First-principles data

| crystal | case | theory | remark | thermodynamic threshold energy at 0 K [eV] |
|---|---|---|---|---|
| gas-phase ion-pair formation e⁻ + GaCpMe → GaMe⁺ + Cp⁻ + e⁻ | - | CCSD(T)//ωB97X-D3(BJ) | not checked against measurements | 7.32 |
| gas-phase DEA channel WCl4(NH2) + e⁻ → WCl4⁻ + NH2 | - | r2SCAN-D4//ωB97X-D3(BJ) | not checked against measurements | 1.15 |
| gas-phase dissociative electron attachment e⁻ + BCl(NMe2)2 → BCl(NMe2)⁻ + NMe2 | - | PBE0-D3(BJ)//ωB97X-D3(BJ) | not checked against measurements | 4.17 |
| gas-phase ion-pair formation e⁻ + InMe(SiMe3) → InMe⁻ + SiMe3⁺ + e⁻ | - | CCSD(T)//ωB97X-D3(BJ) | not checked against measurements | 7.14 |
| gas-phase dissociative electron attachment e⁻ + Nb(NtBu)H → Nb(NtBu)⁻ + H | - | B2GP-PLYP-D3(BJ)//ωB97X-D3(BJ) | not checked against measurements; spin-contaminated | 2.04 |
| electron attachment to an isolated Cu(OH)2 molecule with dissociation into neutral Cu(OH) and the OH⁻ anion | - | ωB97M-V//ωB97X-D3(BJ) | not checked against measurements; the double hybrid and the other functionals disagree | 1.23 |
| gas-phase ion-pair dissociation e⁻ + SeOF → SeF⁺ + O⁻ + e⁻ | - | B2GP-PLYP-D3(BJ)//ωB97X-D3(BJ) | not checked against measurements | 12.66 |
| gas-phase dissociative ionization e⁻ + MoCl4(OiPr) → MoCl3(OiPr) + Cl⁺ + 2 e⁻ | - | B2GP-PLYP-D3(BJ)//ωB97X-D3(BJ) | not checked against measurements | 15.47 |
| gas-phase dissociative ionization e⁻ + dmap → (CH3)2NCH2CHO⁺ + CH3 + 2 e⁻ | parent molecule: 1-dimethylamino-2-propoxyl radical | r2SCAN-D4//ωB97X-D3(BJ) | not checked against measurements | 8.14 |
| the gas-phase ion-pair formation e⁻ + Ge(allyl)Me3 → GeMe3⁺ + allyl⁻ + e⁻ | - | PBE0-D3(BJ)//ωB97X-D3(BJ) | not checked against measurements | 8.52 |
| gas-phase ion-pair formation e⁻ + tfac → CH3C(O)CHCO⁺ + CF3⁻ + e⁻ | parent molecule: the neutral radical of the trifluoroacetylacetonato ligand | ωB97M-V//ωB97X-D3(BJ) | not checked against measurements | 8.86 |
| gas-phase electron-impact dissociative ionization e + Ti(SiCl3)Cl3 → TiCl3⁺ + SiCl3 + 2e | - | r2SCAN-D4//ωB97X-D3(BJ) | not checked against measurements | 10.46 |